DFT results

With PBEsol, we obtain for anti-La2O3-type Mg3Sb2 a softest optical mode frequency at q = 0 (negative if unstable) of 75.15 cm⁻¹.
With PBEsol, we obtain for Pb3SnO (Pm-3m) (on the lattice of Ca3SnO) a softest optical mode frequency at q = 0 (negative if unstable) of 46.31 cm⁻¹.
With GAM, we obtain for AlGa3As2Sb2 (R3m) (+2% strain applied along the [1-100] axis) a softest optical mode frequency at q = 0 (negative if unstable) of 42.63 cm⁻¹.
With PBEsol, we obtain for Ca2SrSSe2 (Immm) (-3.6% (001) biaxial strain, out-of-plane dimension fixed) a softest optical mode frequency at q = 0 (negative if unstable) of 110.6 cm⁻¹, a relative permittivity εr (electronic contribution, averaged over directions) of 5.757 and an isotropically averaged refractive index n(λ → ∞) of 2.399.
With PBEsol, we obtain for Ta3Sb2 (R-3m) (on the lattice of Sc3Sb2) a softest optical mode frequency at q = 0 (negative if unstable) of 22.98 cm⁻¹.
With r²SCAN, we obtain for SnSi7 (Amm2) a softest optical mode frequency at q = 0 (negative if unstable) of 69.64 cm⁻¹, a lattice thermal conductivity (κxx + κyy + κzz)/3 at room temperature of 49.71 W/(m·K) and an average κL at room temperature (isotopically pure) of 55.07 W/(m·K).
With HSE06, we obtain for NbPdPt (I4mm) (remark: doubtful: differences from other cells or methods may come from unequal k-meshes, smearings or other settings) a softest optical mode frequency at q = 0 (negative if unstable) of 130.4 cm⁻¹.
Calculations on TiIrCoGe (I-4m2) (-1% uniaxial strain along [001]) with r²SCAN yield a softest optical mode frequency at q = 0 (negative if unstable) of 117.7 cm⁻¹.